Calculated properties

Task: estimate the r²SCAN+rVV10 with HSE06 band edges result for TiN(001) on HfO2(101) (tetragonal zirconia structure).
Answer: Schottky barrier Φ_n 1.60 eV
Measurements on TiN on HfO2 (monoclinic) find a Schottky barrier for electrons of 2 eV (film, XPS and XAS).

Q: What does r²SCAN+rVV10 with HSE06 band edges give for R-3m NaHF2(01-12) on P213 RuSi(100)?
A: The valence band offset E_v(NaHF2) − E_v(RuSi) is -5.89 eV and the conduction band offset E_c(NaHF2) − E_c(RuSi) is 2.83 eV.

Task: estimate the r²SCAN with HSE06 band edges result for WB2/6H-SiC(000-1) (remark: this method failed its lab check).
Answer: Schottky barrier Φ_n 0.18 eV and Schottky barrier Φ_p 2.72 eV

Task: estimate the hybrid DFT (HSE06) result for CdSnP2(101) on ZnSnAs2(101), lattice match 3 (remark: not checked against measurements).
Answer: valence band offset E_v(CdSnP2) − E_v(ZnSnAs2) -0.42 eV and conduction band offset E_c(CdSnP2) − E_c(ZnSnAs2) 0.12 eV

Task: estimate the r²SCAN+rVV10 result for a Pt3Si(10-1)/LaSeF(10-10) junction.
Answer: shortest film–substrate distance 2.26 Å and dipole-induced potential shift at the interface 1.03 eV

Q: What does r²SCAN with HSE06 band edges give for Y3Si5/Si(110), with Sc segregated at the interface (remark: this method failed its lab check)?
A: The Schottky barrier Φ_n is 0.37 eV and the Schottky barrier Φ_p is 0.75 eV.

Task: estimate the HSE06 + SOC result for Zn0.8125Mg0.1875S0.3125Se0.6875/In0.3125Ga0.6875P0.9375Sb0.0625 on Ge(110) (remark: this method failed a lab check: barrier for electrons).
Answer: conduction band offset E_c(In0.3125Ga0.6875P0.9375Sb0.0625) − E_c(Zn0.8125Mg0.1875S0.3125Se0.6875) 0.028 eV

Task: estimate the r²SCAN+rVV10 result for monolayer WSSe (S side down) on Pt3Sn(111).
Answer: rigid work of separation 0.805 J m-2, interface distance d 2.646 Å, WF of the contact 5.233 eV and vacuum-level shift ΔE_vac upon sheet adsorption -1.048 eV